Computed values

r²SCAN on r²SCAN+rVV10 geometries predicts that a surface As atom (bonded to 3 Ga, and to Ti of the adsorbate; 0.4 Å below the adsorbate-free surface's top heavy atom) beside intact adsorbed TiCl4 on GaAs(110) (clean surface) (coverage 0.74 per nm²) has a ground-state partial charge on As from Bader analysis of -0.83 e and a QTAIM charge of As in the presence of the core hole, including the hole's charge of -0.83 e. r2SCAN meta-GGA predicts that the Sb-As pair (Sb_Ge–As_Ge) in rutile GeO2 (P42/mnm, No. 136) (charge 0, atom: As with 6 O at 1.91 to 2.14 Å, part of the defect) has a ground-state q_Bader(As) of 1.94 e. r2SCAN meta-GGA predicts that the H-O pair (H_i–O_As) in AlAs (charge 0, atom: As with 4 Al at 2.47 to 2.50 Å, 3.8 Å from the defect) has a ground-state q_Bader(As) of -1.98 e and a Δq_Bader(As) relative to the pristine bulk of 0.01 e.